DFT results

compound & symmetry & theory & energy of formation [eV per atom] \\
\hline
In2GaTe4 & R-3m & optB86b-vdW & -0.2 \\
YAB (YAl3(BO3)4) & R32 & r2SCAN+rVV10 & -3.1 \\